DFT results

| formula | symmetry | case | functional | remark | result |
|---|---|---|---|---|---|
| LaScPd6 | P4/mmm | neutral vacancy on the lanthanum sublattice, 32-atom cell, chemical potentials of the pure elements | PET-OMAD-S (machine-learned potential) | - | formation energy E_f 4.54 eV |
| CeTiGe | I4/mmm | (100) surface, 8.0 Å film | PBEsol | - | near-Fermi-level density of states (DOS, window half-width ≈ 0.2 eV) 2.949 states/eV per atom; spin polarization near EF 50.00 %; maximum atom-resolved spin moment 1.016 Bohr magnetons |
| MnSi2 (manganese disilicide) | - | (001)-oriented slab, thickness ~15 Å, Sn replacing the outermost Si atoms | PBEsol | - | net magnetic moment μ 0.09 μ_B/atom |
| Ti2Sn | P63/mmc | Bi substituting for Sn, 1 in 12 | r²SCAN+SOC | doubtful: the average over energy may be far from the value at the Fermi level itself, and can even change the other way | near-Fermi-level density of states (DOS, window half-width ≈ 0.4 eV) 0.857 states/eV per atom |
| NiC4N6 (nickel(II) dicyanamide) | P42/mnm | substitutional gallium on the carbon site, site fraction 1/16 | PBEsol+DMFT | - | largest paramagnetic-state d-shell local moment at long times 1.780 Bohr magnetons; largest instantaneous d-shell magnetic moment 1.852 Bohr magnetons |
| BaNi2P2O8 | R-3 | substitutional silicon on the phosphorus site, site fraction 1/8 | PBEsol | not the ground state | lattice parameter a 4.768 Å; c 23.38 Å; average bond length at the dopant site (4 nearest neighbors) 1.648 Å; relative change in volume per atom 0.565 % |
| InGaAl2Sb4 | P-42m | Ge substituting for In, 1 in 6 | SevenNet-0 (machine-learned potential) | - | substitution energy 0.32 eV |
| Fe4Co3NiPt4 | Imm2 | - | PBEsol | - | atomic volume 12.5 Å³/atom |
| Ba2CaAu | P4/mmm | neutral calcium self-interstitial, 32-atom supercell | r²SCAN+SOC | - | near-Fermi-level density of states (DOS, window half-width ≈ 0.4 eV) 0.977 states/eV per atom |
| InSbGeTe4 | R3m | 2D form, 1-layer-thick film | HSEsol | - | calculated minimum direct energy gap 1.114 eV |
| TiNi4Cu3 | I4/mmm | (100) surface, 7.3 Å film | PET-OMat-S (machine-learned potential) | - | γ_surf 2.05 J/m^2 |
| ScAuZnAl(110) | F-43m | film thickness 9.1 Å | HSE06 | - | near-Fermi-level density of states (DOS, window half-width ≈ 0.2 eV) 0.340 states/eV per atom |